First-principles data

According to r2SCAN, GdMoO4F (P21/c) (at 600 K) has a cubic anharmonicity of the forces at classical thermal amplitudes as a percentage of the harmonic term of 20, a percent of heat-carrying phonon scattering due to four-phonon processes of 32 and a percentage of κ_lat carried by phonon coherences of 39.
At the HSE06 + SOC level, KLi2As (Pmmn) shows an intrinsic σ/τ along the a axis at 900 K of 0.0015 ×10¹⁸ per Ω m s, a σbb/τ at zero doping and T = 900 K of 0.0013 ×10¹⁸ per Ω m s and an intrinsic c-axis conductivity per unit relaxation time (σc/τ) at T = 900 K of 0.00097 ×10¹⁸ per Ω m s.